Simulation summary

compound, case, functional, remark, Frenkel–Kontorova width of a shear-type domain wall [nm]
a bilayer of MoSSe (Se-Mo-S from the bottom) on MoSSe (S-Mo-Se from the bottom) sliding from AbA BcB to AbA CaC stacking, "under a vertical pressure of 8 GPa, sites lettered from the bottom, anions in capitals", rev-vdW-DF2, the same calculation in r2SCAN+rVV10 missed its lab check; sensitive to the choice of valence shells, 1.96